the gas-phase reaction Zr(CH3O)(MeCp)2(CH3) → Zr(HCHO)(MeCp)2 + CH4 was studied in r2SCAN-D4//PBE0-D3(BJ) (remark: the same calculation in ωB97M-V missed its lab check on main-group barriers), where its activation enthalpy at 298 K (one step) equals 122.1 kJ/mol. the formation of RuH(O)3(OH) from RuO4 and H2 via gas-phase addition was studied in ωB97M-V//ωB97X-D3(BJ) (remark: not checked against measurements), where its activation enthalpy at 298 K (from separated reactants, singlet path) equals 243.2 kJ/mol.